r²SCAN predicts that an O atom (bonded to 3 Ga; 3.18 Å from the defect) at interstitial H (charge +1; as a hydroxyl; nearest metals Ga at 2.5 Å, Ga at 2.5 Å, Ga at 2.7 Å, Ga at 2.7 Å and Ga at 2.8 Å) in amorphous phase of In-Ga-Zn-O with 1:4:1 cation stoichiometry (remark: not checked against measurements; a learned potential made the glass; without the cell's charged background, about 0.2 eV higher per unit of positive charge; with the core hole its sign may differ) has a ΔE$_B$(O 1s, initial state) with respect to the pristine-film O average of 0.70 eV and an initial-state contribution to the O 1s binding energy shift, referenced to the same atom with no defect present of 0.17 eV.

r2SCAN on r2SCAN+rVV10 geometries gives 2H-WSe$_2$ (P63/mmc) substitutionally doped with nitrogen to 5.0×10²⁰ cm⁻³ (1.56% of the selenium sites) (non-SOC calculation, bulk layered phase, ordered array of charge-neutral dopants, undoped lattice constants from r2SCAN+rVV10) (remark: not checked against measurements; its carriers are neither clearly free nor bound; the valence band edge is ill-defined) a calculated mean energy of the minority-spin in-gap impurity band above the valence band maximum of 0.12 eV, a calculated offset from the valence band maximum to the lower edge of the minority-spin in-gap dopant band of 0.07 eV, a calculated height of the minority-spin in-gap dopant band top above the VB edge of 0.22 eV, a minority-spin in-gap impurity band filling of 13 %, an in-gap IB weight on N (minority spin, ↓) of 12 % and an in-gap IB weight on the NN atoms of N (minority spin, ↓) of 14 %.

r2SCAN-D4//ωB97X-D3(BJ) predicts that the gas-phase dissociative ionization e⁻ + WO(OMe)2 → WO(OMe)⁺ + OCH3 + 2 e⁻ (remark: not checked against measurements; a ground state's spin is unsure) has a thermochemical onset at 0 K of 12.31 eV.

transition-state theory on r2SCAN+rVV10 predicts that the reaction O-H* + Hf(MeCp)2Me(OMe) → O-Hf(MeCp)2Me* + MeOH (Hf(MeCp)2Me(OMe) = methoxo(methyl)bis(methylcyclopentadienyl)hafnium) at a full inhibitor layer of bis(dimethylamino)dimethylsilane (bound by SiMe2(NMe2)2 + H* → SiC4H12N* + C2H7N; 1.7 per nm²) on non-crystalline HfO$_2$ with 6.7 surface OH groups per square nanometer (A = 1.19 nm², P = 10 Pa) (remark: not checked against measurements; a product has no bond to the surface, and might desorb; a surface atom is drawn up, over an unknown barrier; from a constrained structure, not a true saddle; one patch of a glass that a learned potential made; with estimated vibrations) has a base-10 logarithm of the per-site net rate in s⁻¹ at 150 °C, assuming no competing reactions of -20.0, a base-10 logarithm of the per-site net rate in s⁻¹ at 250 °C, assuming no competing reactions of -16.5 and a base-10 logarithm of the per-site net rate in s⁻¹ at 350 °C, assuming no competing reactions of -14.4.